Calculations on the (01$\bar{1}$) face of triclinic Fe$_7$O$_8$ in P$\bar{1}$ (terminated by Fe$_3$O$_4$ over Fe$_4$O$_4$, from the bulk band edges) with r²SCAN+U yield an ionization energy of 4.55 eV.
Calculations on the (110) face of tetragonal CdSb$_2$ in I4$_1$22 (terminated by a half-occupied layer of Cd over 2 Sb, from the bulk band edges) with r²SCAN+rVV10 yield an ionization energy of 4.50 eV.
With r2SCAN meta-GGA, we obtain for the (11$\bar{1}$) face of monoclinic Cd$_2$Si$_2$AsP$_3$ in C2 (terminated by As over CdSi, from the bulk band edges) an ionization energy of 5.45 eV.
With r2SCAN meta-GGA, we obtain for the (100) face of orthorhombic MgSn$_2$O$_3$ in Pnma (terminated by O over MgSn and Sn, from the bulk band edges) an ionization energy of 4.89 eV.
Calculations on the (100) surface of Mg4P6N12Se in I-43m (ending in half a plane of P over 2 Mg, from the bulk band edges) with r2SCAN meta-GGA yield an ionization energy of 6.35 eV.
Calculations on the (10$\bar{1}$2) face of trigonal potassium scandium double molybdate (KScMo$_2$O$_8$) in P$\bar{3}$m1 (terminated by a half-occupied layer of O over a half-occupied layer of O and MoO$_2$, from the bulk band edges) with r2SCAN meta-GGA yield an ionization energy of 8.05 eV.
With r²SCAN+rVV10, we obtain for the (110) face of monoclinic Pb$_2$CdO$_2$Cl$_2$ in C2/m (terminated by Cl over PbO, from the bulk band edges) an ionization energy of 6.55 eV.
With HSE06 hybrid DFT, we obtain for the (10$\bar{1}$1) face of rhombohedral thallium bismuth ditelluride (TlBiTe$_2$) in R$\bar{3}$m (terminated by a half-occupied layer of Bi over Te, from the bulk band edges) an ionization energy of 4.45 eV.
Calculations on the (011) face of monoclinic La$_{11}$Y$_5$O$_{24}$ in C2 (terminated by 3 O over 3 O and 6 O, from the bulk band edges) with r2SCAN meta-GGA yield an ionization energy of 5.31 eV.
With HSE06 hybrid DFT, we obtain for the (10-1) surface of MgGe(PO4)2 in C2/m (ending in O over 3 O, from the bulk band edges) an ionization energy of 9.71 eV.
Calculations on the (101) face of orthorhombic Ag$_2$CdSiTe$_2$Se$_2$ in Fmm2 (terminated by 2 Te over Se, from the bulk band edges) with HSE06 hybrid DFT yield an ionization energy of 5.53 eV.
With HSE06 hybrid DFT, we obtain for the (001) face of orthorhombic Sr$_2$Ga$_2$S$_5$ in Pbca (terminated by S over Sr, from the bulk band edges) an ionization energy of 5.52 eV.
With HSE06 hybrid DFT, we obtain for the (101) surface of PbCl2-type BaBrCl in Pnma (ending in Br over Ba, from the bulk band edges) an ionization energy of 8.15 eV.
With HSE06 hybrid DFT, we obtain for the (001) face of orthorhombic osmium(IV) bromide (OsBr$_4$) in Pbca (terminated by 2 Br over Os, from the bulk band edges) an ionization energy of 6.75 eV.
Calculations on the (0001) face of hexagonal Zr$_2$N$_2$Se in P6$_3$/mmc (terminated by a half-occupied layer of Se over Zr, from the bulk band edges) with HSE06 hybrid DFT yield an ionization energy of 6.58 eV.
Calculations on the (100) surface of SrAgBiSe3 in P21/m (ending in Ag over Se, from the bulk band edges) with r²SCAN+rVV10 yield an ionization energy of 5.13 eV.
With HSE06 hybrid DFT, we obtain for the (100) face of orthorhombic Na$_5$VO$_5$ in Pbcm (terminated by a half-occupied layer of Na$_2$O$_2$ over 2 O, from the bulk band edges) an ionization energy of 4.59 eV.
With r2SCAN meta-GGA, we obtain for the (101) face of chalcopyrite CGSe (terminated by Cu over Se and Cu, from the bulk band edges) an ionization energy of 5.00 eV.
With HSE06 hybrid DFT, we obtain for the (121) face of orthorhombic YAlS$_3$ in Pnma (terminated by 3 S over S, from the bulk band edges) an ionization energy of 7.15 eV.
Calculations on the (100) surface of BaSn2S4 in Pnma (ending in Ba over 2 S, from the bulk band edges) with r²SCAN+rVV10 yield an ionization energy of 4.26 eV.
Calculations on the (013) face of monoclinic Lu$_2$WO$_6$ in P2/c (terminated by a half-occupied layer of O over O, from the bulk band edges) with HSE06 hybrid DFT yield an ionization energy of 7.97 eV.
With HSE06 hybrid DFT, we obtain for the (001) face of orthorhombic La$_2$Zn$_2$O$_5$ in Pnma (terminated by 2 O over O, from the bulk band edges) an ionization energy of 5.11 eV.
With r2SCAN meta-GGA, we obtain for the (11$\bar{1}$) face of M-yttrium orthotantalate (terminated by O over Y, from the bulk band edges) an ionization energy of 5.74 eV.
With r2SCAN meta-GGA, we obtain for the (02$\bar{3}$) face of triclinic Ge$_7$Si$_{25}$ in P1 (terminated by Ge$_2$Si$_{14}$ over Ge$_5$Si$_{11}$, from the bulk band edges) an ionization energy of 5.00 eV.